Computed values

When the (11-20) surface of YAgOSe [R-3m] (3.9 Å film) is calculated with r²SCAN, the surface formation energy is 0.61 J/m^2. We ran GGA-PBEsol on the orthorhombic ZnZr3O(110) surface [Cmcm, No. 63] (film thickness 6.5 Å) and found that its surface formation energy is 1.96 J/m^2. We ran r²SCAN on the orthorhombic Ti6O(010) surface [Cmmm, No. 65] (film thickness 12.2 Å) and found that its surface formation energy is 2.72 J/m^2. When the tetragonal Al4Cr(110) surface [I4/m, No. 87] (film thickness 9.1 Å) is calculated with r²SCAN (remark: doubtful), the surface formation energy is 1.44 J/m^2. When the monoclinic Zr2Sc2N3(001) surface [C2/m, No. 12] (film thickness 10.9 Å) is calculated with r2SCAN+SOC (remark: doubtful: it includes the strain energy of another functional's geometry), the surface formation energy is 2.08 J/m^2. When the (110) surface of DyAu2In [Fm-3m] (4.9 Å film) is calculated with GGA-PBEsol, the surface formation energy is 0.92 J/m^2. We ran r2SCAN+D3(BJ)-ATM on the (110) surface of Sr3YZn4 [P4/mmm] (13.2 Å film) and found that its surface formation energy is 0.80 J/m^2. When the orthorhombic MoTa3Si2(110) surface [Fmm2, No. 42] (film thickness 6.5 Å) is calculated with PET-OMat-S (machine-learned potential), the surface formation energy is 2.37 J/m^2. When the monoclinic Pb5S2SeTe2(010) surface [C2/m, No. 12] (film thickness 6.5 Å) is calculated with LDA (remark: doubtful: it includes the strain energy of another functional's geometry), the surface formation energy is 0.70 J/m^2. We ran GGA-PBEsol on the tetragonal CoIrTa4(101) surface [P4/mcc, No. 124] (film thickness 3.9 Å) and found that its surface formation energy is 2.94 J/m^2. We ran PET-OMat-S (machine-learned potential) on the (010) surface of Zr3Zn4In2 [C2/m] (6.6 Å film) and found that its surface formation energy is 1.25 J/m^2. We ran LDA on the (11-20) surface of HgAs2 [P-3m1] (11.1 Å film) (remark: doubtful: it includes the strain energy of another functional's geometry) and found that its surface formation energy is 0.47 J/m^2. When the orthorhombic Ta2HfC2(010) surface [Immm, No. 71] (film thickness 4.3 Å) is calculated with r²SCAN, the surface formation energy is 2.50 J/m^2. When the trigonal Sn2Au2LaBa(11-20) surface [P-3m1, No. 164] (film thickness 9.6 Å) is calculated with vdW-DF-C09 (remark: doubtful: it includes the strain energy of another functional's geometry), the surface formation energy is 1.08 J/m^2. When the (100) surface of MgZrSb [P4/nmm] (10.8 Å film) is calculated with r2SCAN+rVV10, the surface formation energy is 1.36 J/m^2. We ran GGA-PBEsol on the (311) surface of γ′-Ni3Al [Pm-3m] (5.3 Å film) and found that its surface formation energy is 2.67 J/m^2.